hexagonal YNi$_4$Ga$_6$ (No. 187) by r2SCAN meta-GGA -> electronic density of states near the Fermi level (within about 0.4 eV) 0.367 states/eV per atom
tetragonal Pt$_8$Sn (No. 139) by optPBE-vdW -> electronic density of states near the Fermi level (within about 0.4 eV) 1.013 states/eV per atom